First-principles data

| crystal | symmetry | theory | remark | result |
|---|---|---|---|---|
| BaAgIn2Ge | Imm2 | PET-OMat-S (machine-learned potential) | - | bulk modulus 40 GPa |
| ZrTaSi | P4/nmm | TPSS | doubtful | average DOS within approximately ±0.2 eV of the Fermi level 0.389 states/eV per atom |